r²SCAN predicts that the (111) surface of Ru2NbIn (Fm-3m) (ending in half a plane of Ru over In) has a work function Φ of 4.5 eV.
r²SCAN gives interstitial Li diffusion in β-Ga2O3 (charge state +1) a [0 1 0] migration barrier of 0.35 eV, an upper-bound estimate of the (2 0 -1) in-plane migration energy barrier of 1.19 eV and an upper limit of the migration energy for three-dimensional diffusion of 1.70 eV.
r2SCAN+U gives a (010)-oriented double perovskite CoCa2TeO6 surface (O termination above O, from the bulk band edges) a VBM depth below vacuum of 6.7 eV.
r2SCAN with HSE06 band edges gives Sb on Ge's site in BaGeSi3O9 (P-6c2) an emission linewidth at 300 K for hole capture by the -1 charge state of 0.83 eV.